{"formula": "a-InGaZnO₄ obtained at a quenching rate of 270 K ps⁻¹", "case": "O atom (bonded to 2 In and 1 Zn at 1.88 to 2.07 Å), no defects, quench #8", "xc": "LAK on r2SCAN geometries", "remark": "such values missed their lab check; a learned potential made the glass", "¹⁷O C_Q [MHz]": 4.60}
{"formula": "atomic Br adsorbed on Si-terminated C54-TiSi2(111) precovered with 8.8 Si per nm²", "case": "1.36 nm² cell", "xc": "rev-vdW-DF2", "minimum adsorbate–surface Br–Si distance [Å]": 2.26}